[GGA-PBEsol] YLa2Mg in I-4m2, No. 119: formation energy = 0.01 eV per atom
[MACE-MPA-0 (machine-learned potential)] La3AuAl3Si2 in P-62m: shear modulus (Hill average) = 33.52 GPa, Young's modulus (Hill average) = 88.47 GPa, elastic constant C11 = 98.71 GPa, elastic constant C12 = 67.92 GPa, elastic constant C13 = 62.92 GPa, elastic constant C33 = 168.6 GPa
[MS-PBEl] AuPd2Sr4 in R-3m, No. 166: density of states within about 0.4 eV of the Fermi level = 0.550 states/eV per atom
[r2SCAN meta-GGA] Hf2SiAsTe2 in P-4m2 (remark: doubtful: it includes the strain energy of another functional's geometry): formation energy = -0.83 eV per atom